Calculated properties

1. SrZn₂As₂ (space group P-3m1): r2SCAN electron mass (in the ab plane) 0.11 m_e, electron mass (along c) 16 m_e
2. Hf₂ON₂ (space group P1): r2SCAN electron mass (at 19° from b) 0.63 m_e, electron mass (at 18° from [011]) 0.66 m_e, electron mass (at 7° from the normal to the bc plane) 0.74 m_e
3. orthorhombic BaVS₃ (space group Cmc2₁): r2SCAN electron mass (along b) 2.3 m_e, electron mass (along a) 6.0 m_e, electron mass (along c) 7.8 m_e
4. C18H4Cl4N4S4 (space group P-1): r²SCAN+rVV10 electron mass (at 5° from [011]) 0.62 m_e, electron mass (at 23° from [01−1]) 3.6 m_e